Computed values

Within LDA, Ba2Pd3P (Pmm2) (remark: doubtful: it includes the strain energy of another functional's geometry) is found to have a ΔH_f of -0.7 eV atom⁻¹. LiSrBi (P6_3/mmc) was studied in LDA, where its ΔH_f equals -0.9 eV atom⁻¹. SrPt3Si2 (P6/mmm) was studied in SevenNet-0 (machine-learned potential), where its ΔH_f equals -0.9 eV atom⁻¹. MgCd2HgS4 (Pm) was studied in rSCAN (remark: doubtful: it includes the strain energy of another functional's geometry), where its ΔH_f equals -0.9 eV atom⁻¹. Within N12, In3Ga2B2As7 (R3m) (remark: doubtful: it includes the strain energy of another functional's geometry) is found to have a ΔH_f of 0.1 eV atom⁻¹. Within LDA, BeZn3S4 (I-42m) (remark: doubtful: it includes the strain energy of another functional's geometry) is found to have a ΔH_f of -1.0 eV atom⁻¹. Within HSE06, WAlO4 (C2/m) (remark: doubtful: it includes the strain energy of another functional's geometry) is found to have a ΔH_f of -2.5 eV atom⁻¹. Within r2SCAN+D3(BJ), ZrSn3Se8 (R-3m) is found to have a ΔH_f of -0.7 eV atom⁻¹. Within HSE06, TiNb2MoN4 (P3m1) is found to have a ΔH_f of -1.0 eV atom⁻¹. discandium carbide (Fd-3m) was studied in PBEsol, where its ΔH_f equals -0.5 eV atom⁻¹. SrCa2Ga3 (P4/mmm) was studied in PBEsol, where its ΔH_f equals -0.4 eV atom⁻¹. Within r2SCAN+rVV10, TiNi2Pb (Fm-3m) is found to have a ΔH_f of -0.2 eV atom⁻¹. Within PET-OMAD-S (machine-learned potential), BaScAl (I4/mmm) is found to have a ΔH_f of -0.1 eV atom⁻¹. Mn3FeRh2 (P4/mmm) was studied in PBEsol, where its ΔH_f equals 0.0 eV atom⁻¹. Within PET-MAD-S 1.6 (machine-learned potential), ordered Ga0.2Al0.8Sb (Imm2) is found to have a ΔH_f of -0.3 eV atom⁻¹. TiAgSn (F-43m) was studied in OFR2 (remark: not the ground state), where its ΔH_f equals 0.1 eV atom⁻¹. CaHgIn2F10 (P-1) was studied in SevenNet-0 (machine-learned potential), where its ΔH_f equals -2.5 eV atom⁻¹. SrMgZn2 (R-3m) was studied in BLYP, where its ΔH_f equals -0.3 eV atom⁻¹. SrYGa2 (Amm2) was studied in WC, where its ΔH_f equals -0.5 eV atom⁻¹. Within MS2, YScIn2N4 (P4mm) (remark: doubtful: it includes the strain energy of another functional's geometry) is found to have a ΔH_f of -0.8 eV atom⁻¹. TiNb5N6 (R32) was studied in SevenNet-l3i5 (machine-learned potential), where its ΔH_f equals -1.2 eV atom⁻¹. RbCdSbBr6 (P312) was studied in optB88-vdW (remark: doubtful: it includes the strain energy of another functional's geometry), where its ΔH_f equals -1.2 eV atom⁻¹. Within r2SCAN, TiRu2Al3 (Pm) is found to have a ΔH_f of -0.5 eV atom⁻¹. Within PBEsol, TiW2CN2 (Amm2) is found to have a ΔH_f of -0.7 eV atom⁻¹. Within r2SCAN+D4, Al7N2P5 (R3m) is found to have a ΔH_f of -0.7 eV atom⁻¹. Within PET-OMAD-S (machine-learned potential), BaMgCuAs2 (I-4m2) is found to have a ΔH_f of -0.7 eV atom⁻¹. Within SOGGA, HfPtS2 (R-3m) is found to have a ΔH_f of -0.8 eV atom⁻¹. Within optB88-vdW, MgSn3O4 (I4mm) is found to have a ΔH_f of -1.7 eV atom⁻¹. Within r2SCAN, Ti4GaC2Se (P-6m2) is found to have a ΔH_f of -1.0 eV atom⁻¹. PtPbAsO6 (P312) was studied in r2SCAN+rVV10, where its ΔH_f equals -1.1 eV atom⁻¹. InB3N4 (P-4m2) was studied in PET-OMat-S (machine-learned potential), where its ΔH_f equals -0.5 eV atom⁻¹. Within PBEsol, Au2CuPSe4 (I-4) is found to have a ΔH_f of 0.0 eV atom⁻¹.